SevenNet-l3i5 (machine-learned potential) gives monoclinic AlLu₄NbO₁₀ (space group Cc) (-2.4% biaxial strain in the (100) plane) a mean atomic volume of 13.8 Å^3/atom.
DFT-PBEsol gives Ga3AlN2P2 (space group Cmm2) (remark: without LO-TO splitting) an ω_max(Γ) of 550 cm⁻¹.
DFT-PBE gives hexagonal CaMnN₂ (space group P6₃/mmc) (+0.5% biaxial strain in the (11-20) plane) a calculated VBM–CBM gap of 0.00 eV.
DFT (r2SCAN) predicts that monoclinic cadmium diphosphide (CdP₂) (space group P2₁/c) has a ρ of 4.113 g/cm^3, an average nearest-neighbour interatomic distance of 2.306 angstrom, an a-axis lattice constant of 9.496 angstrom, a b lattice parameter of 7.628 angstrom, a c of 7.953 angstrom and an interaxial angle β in the conventional cell of 102.1 °. In the lab, CdP2 (α, Pna21) shows a density of 4.18 g/cm³ (single crystal, X-ray).
PBE+D3(BJ) gives monoclinic S₃SeTaW (space group Pm) a mean Ta-site bond distance (CN = 6) of 2.482 angstrom.
GW (G0W0 from PBE) predicts that hawleyite (cadmium(II) sulfide) (at 1 GPa) has a calculated lowest direct band-gap energy E_dir of 1.972 eV. Measurements on CdS (zincblende, F-43m) at ambient pressure find a band gap of 2.4 eV (300 K, direct).
DFT (LDA) gives hcp Ni (space group P63/mmc) (remark: doubtful: it includes the strain energy of another functional's geometry) a total energy with respect to the body-centered cubic phase of -81.46 meV atom⁻¹.
r2SCAN+rVV10 predicts that Pb2ZrTiO6 (space group P4mm) (remark: without LO-TO splitting) has an ω_max(Γ) of 806 cm⁻¹.